DFT-HSE06 run on interstitial oxygen in a monoclinic HfO2(010) stack between TiN(001) electrodes, 6.4 Å from the electrode's outer plane at interface 1, in the monoclinic HfO2, 9.4×10¹³ per cm² (remark: one site in one model; the defect moves or rebonds away from this site; includes another atom's leaving its site) finished: defect charge q for the Fermi level at that of the electrode = -2 e, Bader electrons gained by the electrode from the defect = -0.99, length of the shortest bond formed by the O atom, with Hf = 1.98 Å, q_B(O), the net Bader charge = -1.35 e